Within DFT (PBEsol), the point defect As_C (next to 1 Si and 3 Ta) in TaSiC2 [P3m1, #156] (site fraction 1/16) is found to have a substitution energy of 1.78 eV.
α-MoSi2 [I4/mmm] was studied in DFT (PBEsol), where its density of states within about 0.4 eV of the Fermi level equals 0.123 states/eV per atom.
Within r2SCAN meta-GGA, SnTiSrBaO6 [F-43m, #216] is found to have a bulk modulus of 173 GPa.
Within PBE+D3(BJ), an ultrathin sheet of Sn3PbO4 [Amm2, #38] (1-layer slab) is found to have a calculated smallest direct gap of 2.767 eV.
The point defect Hf_Ti in C54-TiSi2 (site fraction 1/12) was studied in DFT-LDA (remark: doubtful: it includes the strain energy of another functional's geometry), where its substitution energy equals 0.37 eV.
Within DFT (PBEsol), a (10-10)-oriented surface of HgS [P6_3mc, #186] (3.6 Å thick film) is found to have an electron affinity of 4.31 eV.
The (001) surface of SrCuO2 [Cmcm] (8.0 Å film) was studied in WC (remark: doubtful: it includes the strain energy of another functional's geometry), where its surface energy equals 1.00 J/m².
Within r2SCAN meta-GGA, the (11-20) surface of AuNiPdSn [P3m1] (4.0 Å film) (remark: doubtful: it includes the strain energy of another functional's geometry) is found to have a surface energy of 1.05 J/m².
Within rev-vdW-DF2, the point defect Ga_Ge in WGeSi [I4mm, #107] (site fraction 1/9) (remark: doubtful: it includes the strain energy of another functional's geometry) is found to have a substitution energy of -0.36 eV.
The neutral point defect As_In in GaInPAs [R3m, #160] (relative to the pure elements, supercell of 28 atoms) was studied in DFT (PBE), where its defect formation energy equals 1.69 eV.
A (001)-oriented surface of TiGeO4 [P2_1/c, #14] (4.9 Å thick film) was studied in TPSS (remark: doubtful: it includes the strain energy of another functional's geometry), where its surface energy equals 0.97 J/m².
Zn4CdSe5 [I-4m2, #119] was studied in Stillinger-Weber (force field), where its volume equals 23.7 Å³ per atom.